Computed values

DFT-HSE06 gives a Ru$_{Sr}$ center in cubic strontium titanium oxide [Pm$\bar{3}$m] a FWHM at 300 K of the luminescence from hole capture by a centre of charge +1 of 0.63 eV. DFT-HSE06 gives an Ar$_{i}$ center in zinc(II) oxide (remark: a lower state may be missing; the carriers may be the host's own; this method missed its lab check on levels) a PL band width W(300 K) for electron capture by the +1 state of 0.59 eV. DFT-HSE06 predicts that a La$_{B}$ center in boron nitride [F$\bar{4}$3m] (remark: not converged with the cell's size) has a PL band width W(300 K) for electron capture by the +1 state of 0.59 eV. DFT-HSE06 predicts that interstitial Ta in monoclinic HfO2 [P21/c] (remark: a lower state may be missing; this method missed its lab check on levels) has a FWHM at 300 K of the luminescence from hole capture by a centre of charge +3 of 0.63 eV. DFT-HSE06 gives a Pd$_{i}$ center in alpha-aluminium oxide [R$\bar{3}$c] (remark: a lower state may be missing; this method missed its lab check on levels) a FWHM at 300 K of the luminescence from hole capture by a centre of charge 0 of 0.88 eV. DD-RSH-CAM gives a Mo$_{i}$ center in cubic cerium(IV) oxide (remark: a lower state may be missing; a charge may not be stable; this method missed its lab check on levels) a PL band width W(300 K) for electron capture by the +3 state of 0.45 eV. DFT-HSE06 predicts that a C$_{Al}$ center in InAl$_{7}$N$_{8}$ [Cm] (an ordered alloy, on the 4b site with 4 N neighbours at a mean 1.89 Å) (remark: this method missed its lab check on levels) has a FWHM at 300 K of the luminescence from hole capture by a centre of charge 0 of 0.67 eV. DFT-HSE06 predicts that Mg on Ga's site in β-Ga2O3 [C2/m] (on the 4i site with 6 O neighbours at a mean 2.00 Å) (remark: a lower state may be missing; not checked against measurements) has a PL band width W(300 K) for electron capture by the 0 state of 0.70 eV. DFT-HSE06 predicts that a Pd$_{i}$ center in polar orthorhombic zirconium oxide (remark: a lower state may be missing; this method missed its lab check on levels) has a FWHM at 300 K of the luminescence from hole capture by a centre of charge 0 of 0.76 eV. DFT-HSE06 predicts that a Cr$_{i}$ center in rutile titania [P4$_{2}$/mnm] (remark: a lower state may be missing; this method missed its lab check on levels) has a PL band width W(300 K) for electron capture by the +4 state of 0.64 eV. DD-RSH-CAM predicts that a Hf$_{Ta}$ center in B-tantalum(V) oxide (remark: this method missed its lab check on levels) has a PL band width W(300 K) for electron capture by the 0 state of 0.80 eV. DD-RSH-CAM gives a W$_{Ga}$ center in IGZO [R3m] a FWHM at 300 K of the luminescence from hole capture by a centre of charge +2 of 0.75 eV.